First-principles data

hexagonal BaSrPH [No. 186] by PET-OMat-S+D3(BJ) (machine-learned potential) => shear modulus (VRH average) 15.64 GPa, polycrystalline Young's modulus (Hill) 40.46 GPa, C11 55.27 GPa, C12 29.45 GPa, C13 21.47 GPa, C33 43.64 GPa
Ca2AgSn [Fm-3m] by r2SCAN => average DOS within approximately ±0.2 eV of the Fermi level 0.404 states/eV per atom, Fermi-surface average of vF 5.884 10⁵ m/s, shear modulus (VRH average) 19.24 GPa, polycrystalline Young's modulus (Hill) 50.31 GPa, C11 53.69 GPa, C12 38.53 GPa
cubic Na3Sb [No. 225], uniaxial [001] strain of -0.5% by PBEsol => frequency of the lowest Γ-point optical mode (negative values denote imaginary frequencies) 86.32 1/cm
trigonal TlCdInBr6 [No. 149] by HSE06 => ΔEf -1.03 eV atom⁻¹
GeBi2Te4 [R3m] by rVV10 => ΔEf -0.17 eV atom⁻¹ [observed: GeBi2Te4 (R-3m): formation enthalpy -149.8 kJ/mol (298 K, EMF)]
tetragonal HfRhPtSi [No. 119] by PBEsol => atomic volume 15.1 A^3/atom
Ge5HfN8 [R-3m] by PBEsol => calculated min. direct gap 0.905 eV
hexagonal CsY2TlTe4 [No. 187] by MACE-MPA-0 (machine-learned potential) => ΔEf -1.26 eV atom⁻¹
KNa2As [Pmmn] by HSE06 => volumetric mass density 2.216 g/cm3, avg. NN distance rNN 3.134 angstrom, a-axis length 5.055 angstrom, lattice parameter b 6.580 angstrom, length of lattice vector c 7.210 angstrom, mean bond length at the As site for 6-fold coordination 3.021 angstrom
monoclinic Na2YSbTe4 [No. 10] by PBEsol => ΔEf -0.88 eV atom⁻¹
ZrPbO4 [I-4m2] by LDA => conduction-band effective mass 0.52 m₀
CuHg2AlS4 [I-42m] by MACE-MPA-0 (machine-learned potential) => C44 30.80 GPa, Poisson's ratio (Hill) 0.333, aggregate compressional wave velocity VP 3.951 km s⁻¹, transverse sound velocity vt of the polycrystalline aggregate 1.977 km s⁻¹, Debye temperature (elastic) 233.0 K